A neutral vacant Sb site in AlBNSb [R3m, no. 160] (28-atom cell, from the pure elements) was studied in r²SCAN+rVV10 (remark: doubtful: it includes the strain energy of another functional's geometry), where its ΔE$_{f}$ equals 1.1 eV.
A neutral vacant W site (site 1 of 2) in tungsten monocarbide [R3m, no. 160] (28-atom cell, C-rich) was studied in DFT (LDA) (remark: doubtful: it includes the strain energy of another functional's geometry), where its ΔE$_{f}$ equals 4.5 eV.
Within PET-OMat-S (machine-learned potential), the Ti_Pb⁰ defect in PbTiSb₂ [R3m, No. 160] (28-atom cell, from the pure elements) is found to have a ΔE$_{f}$ of 0.3 eV.
A neutral O vacancy in ZrSiO [P4/nmm] (24-atom cell, from the pure elements) was studied in DFT (r2SCAN), where its ΔE$_{f}$ equals 5.6 eV.
A neutral vacant O site (site 1 of 6) in beryllium zinc oxide Be$_{5}$ZnO$_{6}$ [Cm, no. 8] (36-atom cell, from the pure elements) was studied in DFT (LDA), where its ΔE$_{f}$ equals 8.1 eV.
A neutral vacant Al site (site 4 of 10) in Al$_{10}$Sb$_{5}$PAs$_{4}$ [P1, no. 1] (40-atom cell, from the pure elements) was studied in r²SCAN+rVV10 (remark: doubtful: it includes the strain energy of another functional's geometry), where its ΔE$_{f}$ equals 3.5 eV.
Within RPBE, a neutral vacant N site (next to 4 Hf and 2 Nb) in hafnium niobium nitride Hf$_{3}$NbN$_{4}$ [Pm$\bar{3}$m, no. 221] (32-atom cell, from the pure elements) (remark: doubtful: it includes the strain energy of another functional's geometry) is found to have a ΔE$_{f}$ of 2.1 eV.
Within r²SCAN+rVV10, a neutral native Sb interstitial in GeBi$_{3}$SbSe$_{7}$ [P3m1, no. 156] (36-atom cell, from the pure elements) is found to have a ΔE$_{f}$ of 2.8 eV.